Computed values

Calculations on LaZn2Ga (space group #38) with DFT-r2SCAN yield a volume of 20 Å³/atom.

Calculations on Ag2PuBr6 (space group P21/c) with r2SCAN+rVV10 shifted to the HSE06 gap yield a computed onset above band gap of 0.07 eV, an onset of direct absorption at 10 per μm of 1.11 eV, a direct absorption at 589 nm of 5.8 per μm and an efficiency of an ideal solar cell 0.5 μm thick by direct absorption of 28.9 %.

With DFT-HSE06, we obtain for TlBeInF4 (space group #11) a computed least direct gap of 2.84 eV, a computed band gap with spin-orbit coupling of 2.36 eV and a computed least direct gap with spin-orbit coupling of 2.79 eV.

Calculations on C4H6AuClN2 (space group #2) with r2SCAN+rVV10 yield an energy above hull of 242 meV/atom, a cohesive energy of 4.39 eV/atom, a density of 3.33 g/cm³ and a formation energy with spin-orbit coupling of -0.129 eV/atom.

Calculations on Ba2BN2Br (space group #166) with r2SCAN+rVV10 yield an electrons per atom (filled shells, Ba 5p) of 6.0, a band centre from the valence band top (filled shells, Ba 5p) of -11.74 eV, an electrons per atom (filled shells, B 2p) of 1.6, a band centre from the valence band top (filled shells, B 2p) of -2.50 eV, an electrons per atom (filled shells, N 2p) of 4.5 and a band centre from the valence band top (filled shells, N 2p) of -1.83 eV.

Calculations on TeBr2 (space group #1) with r2SCAN+rVV10 yield a mean Bader basin volume (Te) of 27.2 Å³ and a mean Bader basin volume (Br) of 35.8 Å³.

With DFT-r2SCAN, we obtain for TiMo2CoP4 (space group P-3m1) a states at the Fermi level per eV per atom of its element (Ti 3d) of 1.49, a states at the Fermi level per eV per atom of its element (Mo 4d) of 0.64, a states at the Fermi level per eV per atom of its element (Co 3d) of 0.79 and a states at the Fermi level per eV per atom of its element (P 3p) of 0.16.

Calculations on DyPd2Ge2 (space group #139) with DFT-r2SCAN yield a volume of 18 Å³/atom.